DFT results

Within TM, the (001) facet of cubic PPtS [P213] (film thickness 5.8 Å) (remark: doubtful: it includes the strain energy of another functional's geometry) is found to have a surface energy γ of 0.37 J/m^2.